Calculated properties

An oxygen–silicon divacancy in alpha-quartz SiO$_{2}$ (charge +1, spin 1/2, about C1 symmetry) was studied in PBEsol on HSE06 geometries (remark: this charge is never the stable one), where its spin population summed over all O atoms equals 1.00 electrons and its spin population summed over all Si atoms equals 0.00 electrons.